{"compound": "phi-AgIn2", "method": "r2SCAN+rVV10", "net magnetization [Bohr magnetons per atom]": 0.00}
{"compound": "Nb3Sb3Te4", "space_group": "#121", "method": "r2SCAN+rVV10", "net magnetization [Bohr magnetons per atom]": 0.00}
{"compound": "VO(SeO3)", "space_group": "P21/c", "method": "HSE", "remark": "the magnetic order is undecided", "net magnetization [Bohr magnetons per atom]": 0.00}
{"compound": "CsPaO3", "space_group": "#221", "method": "r2SCAN+rVV10", "net magnetization [Bohr magnetons per atom]": 0.00}